compound; symmetry; system; theory; remark; result
Mo2C; Pbcn; Li-on-Mo substitution (Li_Mo), rich limits set by the pure elements or spontaneous vacancies, ignoring other compounds; PBEsol on r2SCAN geometries; not checked against measurements; "heat of solution of bulk lithium at the Mo-rich limit 0.91 eV; heat of solution of bulk lithium at the C-rich limit 0.61 eV"
NiSi2; Fm-3m; Mo-on-Ni substitution (Mo_Ni), rich limits set by the pure elements or spontaneous vacancies, ignoring other compounds; RPBE on r2SCAN geometries; not checked against measurements; "heat of solution of bulk molybdenum at the Ni-rich limit 1.60 eV; heat of solution of bulk molybdenum at the Si-rich limit 0.66 eV"
MoC; P-6m2; La-on-Mo substitution (La_Mo); PBEsol on r2SCAN geometries; not checked against measurements; solution energy of La relative to bulk La and bulk Mo 6.02 eV
WN; Pm-3m; interstitial Ir; PBEsol on r2SCAN geometries; "not checked against measurements; it pushes an atom of W off its site"; Ir defect formation energy (reference: elemental bulk Ir) 2.57 eV
ZrC; Fm-3m; Rh-on-Zr substitution (Rh_Zr), rich limits set by the pure elements or spontaneous vacancies, ignoring other compounds; RPBE on r2SCAN geometries; not checked against measurements; "heat of solution of bulk rhodium at the Zr-rich limit 3.35 eV; heat of solution of bulk rhodium at the C-rich limit 2.48 eV"
hydrogenated amorphous silicon, with 10% H (modelled as H12Si108); -; one Xe atom, at one cell's lowest site, centred 2.13 Å from the nearest atom of the undisturbed glass, closest contact Xe to H 2.62 Å; r2SCAN+rVV10; "not checked against measurements; a learned potential made the glass"; "E_sol (vs. free gas, < 0 if bound) 0.63 eV; E_sol(with ZPE) − E_sol(without ZPE) 0.01 eV"
NbSi2; P6_222; Re interstitial (Re_i); RPBE on r2SCAN geometries; not checked against measurements; Re defect formation energy (reference: elemental bulk Re) 3.76 eV
TiSi; Pnma; Br interstitial (Br_i), most stable site, Br taken from HBr with release of H2; RPBE on rescaled r2SCAN geometries; "not checked against measurements; the lowest interstitial has a host atom off its site, which may take a high barrier to reach; in the undisturbed crystal it would dissolve less, bind to vacancies more strongly and perhaps move faster; the small cell strains the interstitial, raising its energy"; "solution energy without ZPE correction 6.95 eV; solution energy with zero-point vibrational energy (ZPVE) evaluated at the r2SCAN level 6.96 eV"
a-GeO2; -; one NH3 molecule, at one cell's lowest site, centred 2.45 Å from the nearest atom of the undisturbed glass, closest contact H to O 1.96 Å; r2SCAN+rVV10; "not checked against measurements; a learned potential made the glass"; "E_sol (vs. free gas, < 0 if bound) -1.36 eV; E_sol(with ZPE) − E_sol(without ZPE) 0.16 eV"
RhSi; Pnma; Mn interstitial (Mn_i); PBEsol on r2SCAN geometries; not checked against measurements; Mn defect formation energy (reference: elemental bulk Mn) 2.80 eV
Ni2Al3; P-3m1; Ge-on-Ni substitution (Ge_Ni); RPBE on r2SCAN geometries; not checked against measurements; solution energy of Ge relative to bulk Ge and bulk Ni 2.00 eV
Au; Fm-3m; substitutional Ca (Ca_Au); r2SCAN meta-GGA; not checked against measurements; Ca defect formation energy (reference: elemental bulk Ca) -2.05 eV
an extra W atom in amorphous MoN; -; relaxed from the largest voids, mean over sites; PBEsol on r2SCAN geometries; "not checked against measurements; a learned potential made the glass"; formation energy in the W-rich limit (bulk W reference) 0.31 eV
NiAl; Pm-3m; Os on Ni's site; optB86b-vdW on r2SCAN geometries; not checked against measurements; solution energy of Os relative to bulk Os and bulk Ni 0.63 eV
RuTi; Pm-3m; Ta-on-Ru substitution (Ta_Ru), rich limits set by the pure elements or spontaneous vacancies, ignoring other compounds; PBEsol on r2SCAN geometries; not checked against measurements; "heat of solution of bulk tantalum at the Ru-rich limit 1.76 eV; heat of solution of bulk tantalum at the Ti-rich limit 0.25 eV"
TiSi2; Cmcm; V_Si–N complex, the lowest of the inequivalent Si sites, N next to 3 Si and 2 Ti, including the vacancy's formation, N taken from NH3 with release of H2, removed Si referred to the pure element; r2SCAN+rVV10 on rescaled r2SCAN geometries; not checked against measurements; "solution energy without ZPE correction 2.23 eV; solution energy with zero-point vibrational energy (ZPVE) evaluated at the r2SCAN level 1.81 eV"
TaSi2; P6_222; Cd-on-Ta substitution (Cd_Ta), rich limits set by the pure elements or spontaneous vacancies, ignoring other compounds; r2SCAN meta-GGA; not checked against measurements; "heat of solution of bulk cadmium at the Ta-rich limit 4.76 eV; heat of solution of bulk cadmium at the Si-rich limit 3.39 eV"
MoN; Pnma; Os on Mo's site; PBEsol on r2SCAN geometries; "not checked against measurements; the perfect host can distort, which makes this less sure"; solution energy of Os relative to bulk Os and bulk Mo 2.63 eV
B-doped silica glass with B/Si = 4/15 (simulated as Si30B8O72); -; one CO2 molecule, at one cell's lowest site, centred 2.67 Å from the nearest atom of the undisturbed glass, closest contact O to B 2.75 Å; PBE0-D3(BJ) on r2SCAN+rVV10 geometries; "not checked against measurements; the glass is a bond-switching model; a lower site may be missing"; E_sol (vs. free gas, < 0 if bound) -0.36 eV
a-TiO2; -; one triplet O2 molecule, at one cell's lowest site, centred 2.29 Å from the nearest atom of the undisturbed glass, closest contact O to O 2.48 Å; r2SCAN+rVV10; "not checked against measurements; a learned potential made the glass; bonds of the glass change; the search can miss sites where the gas takes an electron or reacts"; "E_sol (vs. free gas, < 0 if bound) 0.88 eV; E_sol(with ZPE) − E_sol(without ZPE) 0.06 eV"
amorphous SiOₓ with x = 1.75 (modelled as Si40O70); -; one NH3 molecule, at one cell's lowest site, centred 2.49 Å from the nearest atom of the undisturbed glass, closest contact H to O 2.21 Å; rev-vdW-DF2 on r2SCAN+rVV10 geometries; "not checked against measurements; the glass is a bond-switching model"; E_sol (vs. free gas, < 0 if bound) -0.61 eV
Ta4N5; I4/m; Hf on Ta's site; optB86b-vdW on r2SCAN geometries; not checked against measurements; solution energy of Hf relative to bulk Hf and bulk Ta -1.28 eV
Ni3Si; Pm-3m; Ir interstitial (Ir_i); RPBE on r2SCAN geometries; "not checked against measurements; it pushes an atom of Ni off its site"; Ir defect formation energy (reference: elemental bulk Ir) 3.42 eV
interstitial Ge in amorphous W50Si20N30; -; relaxed from the largest voids, mean over sites; PBEsol on r2SCAN geometries; "not checked against measurements; a learned potential made the glass; the glass settled further at some sites"; formation energy in the Ge-rich limit (bulk Ge reference) 0.18 eV
extra Ag atom in porous organosilicate glass (SiCOH) with two methyl groups to three Si; -; charge 0, mean over cells' lowest sites; r2SCAN meta-GGA; "not checked against measurements; the glass is a bond-switching model"; "formation energy in the Ag-rich limit (bulk Ag reference) 2.61 eV; solution energy with a gas-phase Ag atom as reference -0.26 eV"
excess Au atom dissolved in methylated organosilicate (SiCOH), one –CH3 per Si; -; charge +1, Fermi level at mid-gap, mean over cells' lowest sites; DD-PBE0 on r2SCAN geometries; "not checked against measurements; the glass is a bond-switching model; this method may prefer other sites"; solution energy with a gas-phase Au atom as reference 0.26 eV
an extra Rh atom in amorphous As2Se3; -; charge +1, Fermi level at mid-gap, mean over cells' lowest sites; PBEsol on r2SCAN geometries; "not checked against measurements; a learned potential made the glass; the guest binds to a flaw of the glass in some cells"; "formation energy in the Rh-rich limit (bulk Rh reference) -0.53 eV; solution energy with a gas-phase Rh atom as reference -7.20 eV"
NbN; P-6m2; Be on N's site; r2SCAN meta-GGA; not checked against measurements; heat of solution of beryllium (references: bulk Be, N2) 6.22 eV
zirconium interstitial in hydrogenated SiCN glass, 39 at.% hydrogen; -; charge +3, Fermi level at mid-gap, mean over cells' lowest sites; r2SCAN+rVV10 on r2SCAN geometries; "not checked against measurements; the glass is a bond-switching model; the glass settled further in some cells"; "formation energy in the Zr-rich limit (bulk Zr reference) 4.41 eV; solution energy with a gas-phase Zr atom as reference -1.54 eV"
gold interstitial in hydrogenated silicon nitride glass (SiN:H), 20 at.% hydrogen; -; charge -1, Fermi level at mid-gap, mean over cells' lowest sites; DD-PBE0 on r2SCAN geometries; "not checked against measurements; the glass is a bond-switching model"; solution energy with a gas-phase Au atom as reference -1.18 eV
Zr; P6_3/mmc; Zn interstitial (Zn_i); PBEsol on r2SCAN geometries; not checked against measurements; Zn defect formation energy (reference: elemental bulk Zn) 1.67 eV
an extra Y atom in amorphous Ti42Si8N50; -; relaxed from the largest voids, mean over sites; r2SCAN meta-GGA; "not checked against measurements; a learned potential made the glass; the glass settled further at some sites"; formation energy in the Y-rich limit (bulk Y reference) -1.60 eV